{"formula": "bare (0001)-oriented ruthenium surface", "case": "surface Ru atom (bonded to 9 Ru, and to Cl of the adsorbate; level with the adsorbate-free surface's top heavy atom; one of 6 alike) beside reacted SOCl2 (split into OS (on Ru) and 2 × Cl (on Ru)), coverage 0.99 per nm²", "xc": "RPBE ΔSCF on r²SCAN+rVV10 geometries", "remark": "other products may be lower", "Ru 3d5/2 core-level binding energy (CLBE, Fermi-level reference, aligned to one measured peak) [eV]": 279.74, "binding energy offset of the ruthenium 3d5/2 photoemission peak from the substrate's own peak [eV]": -0.26}